Simulation summary

tetragonal Al3AuLa [I4mm], (112) slab; r2SCAN; r²SCAN ΔE_ads(O): -2.272 eV; E_ads of OOH (r2SCAN): 1.92 eV; difference in adsorption energy (O minus OOH) at the r2SCAN level: -4.20 eV
cubic AlVMn2 [Fm-3m], (100) slab; r2SCAN; r²SCAN ΔE_ads(O): -1.78 eV; r²SCAN ΔE_ads(C): 1.04 eV; carbon adsorption energy minus oxygen adsorption energy with the r2SCAN meta-GGA functional: 2.82 eV
monoclinic Pd2NbTe3 [P2_1/m], (10-1) slab; r2SCAN; r²SCAN ΔE_ads(O): 1.35 eV; E_ads of CO (r2SCAN): -0.03 eV; difference in adsorption energy (O minus CO) at the r2SCAN level: 1.379 eV
orthorhombic ZnMn2N [Cmcm], (001) slab; r2SCAN; r²SCAN ΔE_ads(O): -1.06 eV; r²SCAN ΔE_ads(N): -0.98 eV; nitrogen adsorption energy minus oxygen adsorption energy with the r2SCAN meta-GGA functional: 0.078 eV
YAgBi2 [P4/nmm], (001) surface; r2SCAN; r²SCAN ΔE_ads(O): -1.039 eV; E_ads of OOH (r2SCAN): 1.75 eV; difference in adsorption energy (O minus OOH) at the r2SCAN level: -2.79 eV
cubic FeTe2 [Pa-3], (100) slab, slab: large; r2SCAN; r²SCAN ΔE_ads(O): 1.23 eV
alpha-Rh2As, (111) slab; r2SCAN; r²SCAN ΔE_ads(O): 1.90 eV; r²SCAN ΔE_ads(C): 3.91 eV; carbon adsorption energy minus oxygen adsorption energy with the r2SCAN meta-GGA functional: 2.002 eV
cubic Fe12Mn17 [I-43m], (110) slab; r2SCAN; r²SCAN ΔE_ads(O): -1.40 eV; r²SCAN ΔE_ads(C): 1.80 eV; carbon adsorption energy minus oxygen adsorption energy with the r2SCAN meta-GGA functional: 3.19 eV
monoclinic LaBaN4 [C2], (10-1) slab; r2SCAN; r²SCAN ΔE_ads(O): -0.022 eV
cubic In3Rh4Nb [Im-3m], (110) slab, slab: large; r2SCAN; r²SCAN ΔE_ads(O): -1.20 eV; E_ads of CO (r2SCAN): -1.61 eV; difference in adsorption energy (O minus CO) at the r2SCAN level: 0.404 eV
cubic Sn4Ni3Th3 [I-43d], (110) slab; r2SCAN; r²SCAN ΔE_ads(O): -2.39 eV; r²SCAN ΔE_ads(C): 2.21 eV; carbon adsorption energy minus oxygen adsorption energy with the r2SCAN meta-GGA functional: 4.59 eV
tetragonal NiFe8 [I4/mmm], (110) slab, slab: large; r2SCAN; r²SCAN ΔE_ads(O): -1.125 eV